monoclinic HfO2 [P21/c], Pb on Hf's site, charge +1, spin 1/2, about C1 symmetry, nucleus: Hf with 7 O at 2.04 to 2.22 Å, 2.17 Å from the atom with the most spin by r²SCAN on HSE06 geometries → Voronoi atomic spin population ρ -0.014 electrons
amorphous In-Ga-Zn oxide (In:Ga:Zn = 1:2:1), O atom (bonded to 2 In and 1 Ga; 3.65 Å from the defect) at an O vacancy (charge 0; the missing O was bonded to 1 In and 2 Ga; nearest metals Ga at 1.6 Å, In at 1.9 Å, Ga at 2.4 Å, Zn at 2.8 Å and In at 3.6 Å) by r²SCAN (remark: not checked against measurements; a learned potential made the glass; with the core hole its sign may differ) → initial-state O 1s core-level binding energy shift relative to the O average in the defect-free film -0.33 eV, O 1s binding energy shift in the initial-state approximation, relative to the same atom without the defect -0.16 eV
MoO2Br2(a) → MoOBr2(a) + O(a) on Si-terminated Mo3Si(110) predosed to a coverage of 17.7 Mo atoms/nm², 1.35 nm² surface supercell by harmonic transition-state theory on RPBE//rev-vdW-DF2 (remark: it may split as it lands; the barrier may be too high, as the path starts above the reactants' lowest state; may be too fast, as any rise to the separated fragments isn't counted) → log10 of the forward rate constant in s⁻¹ at 200 °C 6.1, log10 of the forward rate constant in s⁻¹ at 300 °C 7.2, log10 of the forward rate constant in s⁻¹ at 400 °C 8.0
OH/4H-SiC(0001) (1 ML, Si on-top sites), band of the torsion of CH3 bonded to Si (mixed with the skeletal bend at Si bonded to three C and O; 2 modes per cell) at the reacting site after the step O-H* + SiMe3(NMe2) → O-SiMe3* + HNMe2, 1.0 nm² supercell by rev-vdW-DF2 (remark: not checked against measurements; an idealized termination; the product may have lower forms; less sure, as it couples to atoms that were held) → IR band intensity per simulation cell (electric field along the surface normal) 1.4 km/mol
wurtzite GaN [P63mc], F on N's site next to Mn on Ga's site, charge +2, spin 2, about Cs symmetry, nucleus: N with 1 Mn at 1.92 Å and 3 Ga at 1.97 to 1.98 Å, 1.92 Å from the atom with the most spin by r²SCAN on HSE06 geometries (remark: in a test radical the isotropic part was over 25% off the all-electron value) → isotropic ¹⁴N hfcc -1.82 MHz, ¹⁴N anisotropic hyperfine constant b (A∥ = a + 2b) -1.39 MHz
the reaction cyclo[CH(SiH3)CHCHCHCH]* → (Cp)* + SiH3* on Si-terminated Mo5Si3(110) by optB88-vdW//rev-vdW-DF2 (remark: not checked against measurements) → reaction energy for separately adsorbed reactants and products -0.39 eV
beta-gallium sesquioxide, beryllium substitutional on gallium, gallium site having 4 oxygen neighbours, mean distance 1.84 Å, excess of spin-up over spin-down worth 1 μB at charge 0 and 0 μB at charge -1 by HISS (remark: such barriers missed their lab check, and real ones can be far lower) → classical thermal barrier for electron capture from the 1D configuration-coordinate model, starting charge state 0 0.54 eV, nonradiative electron capture barrier in the Marcus approximation, charge state 0 before capture 0.44 eV
reaction Ru(acac)2(CO)2* → Ru(acac)(CO)2* + acac* on Ru(0001) precovered with 5.7 CO per nm², 1.59 nm² cell, acac: acetylacetonate by rev-vdW-DF2 (remark: this method missed its lab check on clean surfaces' barriers; a lower path may have been missed; DFT didn't follow the whole path) → Ea from the adsorbed reactant 1.04 eV
aluminum and molybdenum co-doped ZrO2, monoclinic P21/c polymorph, 12.5% and 6.25% of cation sites respectively, unstressed, disorder represented by a single Zr26Al4Mo2O64 quasirandom cell by r²SCAN+rVV10 (remark: the monoclinic phase is strongly distorted) → mean bond length at Mo sites 1.885 Å
zirconium trialuminide (Al3Zr) [I4/mmm, tetragonal], freestanding [110]-oriented nanowire, 0.79 nm in diameter,, D0₂₃ structure, repeat unit Al12Zr4 (16 atoms) by PBEsol + non-self-consistent spin-orbit coupling on rescaled r²SCAN geometries (remark: run without spin, though it may be magnetic) → g(EF), electronic density of states per atom at the Fermi level 0.665 states/(eV atom)
Al(CH3)2 adsorbed on Al-terminated Al3Ti(110) precovered with 3.6 N(CH3)2 per nm², 1.4 nm² cell by RPBE//rev-vdW-DF2 (remark: the same calculation in rev-vdW-DF2 missed its lab check on clean surfaces; the layer rearranges into a higher form than its reference, and a lower one may exist; an adsorbed state may be short-lived) → formation energy (reference species: Al(s), CH4(g), H2(g)) 1.96 eV, ΔE_ads relative to the clean surface (positive = weaker adsorption) 0.91 eV
[Ir(H2O)6]³⁺(aq) + C2H3N3(aq) ⇌ [Ir(C2H3N3)(H2O)5]³⁺(aq) + H2O, ligand, in any protonation state: 1,2,4-triazole by LC-ωPBE-D3(BJ)/SMD//B3LYP-D4 with no outer waters (remark: the same calculation in ωB97M-V/SMD missed its lab check; the method's mean absolute error on like measurements is 10.4 log units) → common logarithm of the equilibrium binding constant at 25 °C 12.6
MoOF4* → MoF4* + O* on Mo(110) with 10.7 × 10¹⁴ O atoms/cm² present beforehand, 1.12 nm² surface supercell by optB88-vdW//rev-vdW-DF2 (remark: the same calculation in rev-vdW-DF2 missed its lab check on clean surfaces' barriers; the layer has a lower arrangement that the search missed; the layer rearranges into a higher form than its reference, and a lower one may exist) → apparent activation barrier, referenced to the gas-phase reactant -0.84 eV, change in transition-state energy from the clean surface, with both energies relative to the gas 2.75 eV
gaseous RuO(SiCl3)F3 by ωB97X-D3(BJ) (remark: a species has a lower, rearranged form) → dipole moment μ 3.26 D
surface step Al(CH3)2(C5H5)* → Al(CH3)(C5H5)* + CH3* on IrAl(110), Al/Ir-terminated by r²SCAN+rVV10//rev-vdW-DF2 (remark: the same calculation in rev-vdW-DF2 missed its lab check; an adsorbate's ring lies on the surface, and has nearly left its metal; close to its periodic image, so may depend on the cell's size) → Ea from the adsorbed reactant 0.25 eV
non-crystalline In–Ga–Zn oxide with [In]:[Ga]:[Zn] = 2:3:1, O atom (bonded to 1 In, 1 Ga and 1 Zn; 2.70 Å from the defect) at an O vacancy holding one H (charge -1; as H on metal; the missing O was bonded to 2 In and 1 Ga; nearest metals In at 1.6 Å, Ga at 2.4 Å, In at 2.4 Å, Ga at 2.8 Å and Zn at 3.1 Å) by r²SCAN (remark: such values missed their lab check; a learned potential made the glass; metals trap two of the electrons, and in HSE06 such forms are almost never as stable as charge +1) → C_Q (e²qQ/h) of ¹⁷O 5.31 MHz, EFG asymmetry parameter η 0.51
Ge(111) surface with each topmost Ge atom bonded to one F atom, etch step (*Ge)2GeF2 + H2O(g) → (*Ge)GeF2(OH) + *GeH (H2O breaking the Ge-Ge back bond; once the site has reacted with 1 F2), 1.25 nm² supercell by HSE06-D3(BJ)//r²SCAN+rVV10 with a ωB97M-V cluster correction (remark: not checked against measurements; an adsorbed atom starts beneath the surface) → initial-state adsorption energy Ead (negative for binding) -0.47 eV, energy change on forming the product from the separated reactants 0.17 eV
zinc-blende ZnSe [F-43m], Li on Zn's site next to Li on Zn's site, charge 0, Cs symmetry, local vibrational mode: the 3rd highest of 4 by r²SCAN → harmonic frequency ω 425 cm-1, harmonic mode frequency ω (64-site supercell, Brillouin zone sampled at one point) 426 cm-1, harmonic frequency with both of the defect's Li atoms as ⁶Li instead of ⁷Li 457 cm-1
non-crystalline HfO2 layer over a non-crystalline SiO2 underlayer, Hf atom (bonded to 5 O at 1.95 to 2.12 Å; 4.5 Å from the defect's centre; 1.3 Å into the amorphous HfO2 from the interface) at an O vacancy with added H (charge +3; 0.9 Å into the amorphous HfO2 from the interface) in a stack by PBEsol ΔSCF on HSE06 geometries (remark: atoms' shifts narrowly missed their lab check; one small model of the interface; includes a wider rearrangement of the stack; atoms move off their sites; the passivant doesn't stay bonded at the defect; the frozen core made Hf's shifts 21% too large in test molecules) → ΔBE(Hf 4f) vs. the interior mean of defect-free amorphous HfO2 0.89 eV, initial-state component of the Hf 4f binding-energy shift, referenced to the average peak position inside the pristine a-HfO2 0.78 eV, core-hole relaxation contribution to the Hf 4f chemical shift vs. the defect-free a-HfO2 interior average 0.11 eV
zinc blende AlN co-doped with 16.7% Be and 16.7% Si on the cation sites, unstressed, disorder represented by a single Al32Be8Si8N48 quasirandom cell by r²SCAN (remark: not checked against measurements) → relative energy with respect to the wurtzite phase 10.6 meV per formula unit
substitutional H on an O site in amorphous indium niobium oxide (In/Nb = 5/1), n = 6 electron-trap sites, EF = E_CBM by HISS (remark: a learned potential made the glass; not checked against measurements; single trapped electrons weren't searched, and may be lower in hybrids) → fraction of sites with thermodynamically stable charge state +1 100 %
pristine (0001) facet of alpha-Al2O3, band of the antisymmetric C-H stretch of CH3 bonded to N (mixed with the antisymmetric C-H stretch of CH3 bonded to Si; the higher in wavenumber of 2 such; 2 modes per cell) at the reacting site after the step SiMe2(NMe2)2 → SiMe2(NMe2)* + NMe2*, 1.4 nm² supercell by rev-vdW-DF2 (remark: not checked against measurements; other bonds also changed, which the equation doesn't show; the product may have lower forms) → IR band intensity per simulation cell (electric field along the surface normal) 0.6 km/mol
non-crystalline In-Zn oxide of metal composition In:Zn = 1:2, Zn atom (bonded to 4 O; 3.22 Å from the defect) at an O vacancy (charge +2; the missing O was bonded to 3 In and 1 Zn; nearest metals In at 2.2 Å, Zn at 2.2 Å, In at 2.5 Å, In at 2.5 Å and Zn at 3.2 Å) by HSE06 on r²SCAN geometries (remark: such values missed their lab check; a learned potential made the glass; includes a lasting rearrangement of the glass) → electric quadrupole interaction constant C_Q(⁶⁷Zn) 25.1 MHz
second transition state in the aqueous cleavage of the Si-C bond of SiF3-CH2OH (a cluster model of a low-k film, as made or after a plasma) by HF, 3 further explicit waters, etchant at 1 mol/L, associative path; at this point: Si-O forms, Si-C breaks and 3 H transfers by B3LYP-D4/C-PCM → r(Si–C_leaving) 2.090 Å, imaginary frequency magnitude 1204 cm-1, incipient Si–O bond length 2.886 Å, attack angle relative to the bond to the leaving group 62 deg